When the (1 1 0) surface plane of xenotime-type ScAsO4 (9.5 Å slab) is calculated with WC (remark: doubtful: it includes the strain energy of another functional's geometry), the specific surface energy is 0.82 J/m2. We ran HSE06 on a (100) film of BaMgAu2Zn (about 9 Å thick) and found that its DOS near EF (about ±0.2 eV) is 0.482 states/eV per atom. We ran PBEsol+U on the (100) surface of H2MnOCl2 [Pnma] (8.9 Å film) and found that its electron affinity χ is 2.21 eV. We ran r2SCAN+rVV10 on Pd_{Sb} in Sb2Se2Te [R-3m] (site fraction 1/14) (remark: doubtful: the moment doesn't fit the electron count, so bands are partly filled on this k-mesh) and found that its net spin magnetic moment per cell is 1.25 μB and its largest atomic spin magnetic moment is 0.441 μB. When Pt_{Si} in pyrite-type SiN2 (12.5% Pt doping) is calculated with HSE06, the calculated maximum bandgap in the neighbourhood of the Fermi energy is 4.855 eV and the calculated electronic gap between occupied and empty levels is 4.855 eV. When ZrPtPd2 [Cmcm] is calculated with PET-MAD-S 1.6 (machine-learned potential), the modulus of rigidity (Hill average) is 69.81 GPa, the polycrystalline Young's modulus (Hill) is 183.4 GPa, the ν (Hill average) is 0.314, the polycrystalline P-wave velocity is 4.486 km/s, the aggregate shear-wave velocity VS is 2.337 km/s and the Debye temperature derived from elastic moduli is 307.6 K. When a sheet of ScOCl [Pmmn] (3 layers) is calculated with rVV10, the conduction-band effective mass is 1.29 m₀. When Ir_{Pt} in LaPtAl [Pnma] (site fraction 1/8) is calculated with optB88-vdW, the DOS near EF (about ±0.4 eV) is 0.506 states/eV per atom.